Simulation summary

We ran WC on Mg10SeSTe8 in C222 (remark: doubtful: it includes the strain energy of another functional's geometry) and found that its ΔE_mix vs. I-4m2 Mg5STe4 and I-4m2 Mg5SeTe4 is -0.031 meV per atom.